DFT results

Within PET-OMat-S (machine-learned potential), TiPtCu4 (space group F-43m) (+4.5% shear strain between [110] and [001]) is found to have a min. optical phonon freq. at Γ (imag. as negative) of 62.61 cm^-1.
Within r2SCAN+D3(BJ)-ATM, AlHfTaO6 (aluminum hafnium tantalum oxide) (space group No. 102) is found to have a min. optical phonon freq. at Γ (imag. as negative) of 55.33 cm^-1, an average electronic part of the relative permittivity of 4.370, an orientationally averaged refractive index in the long-wavelength limit of 2.091 and a ne − no of 0.115.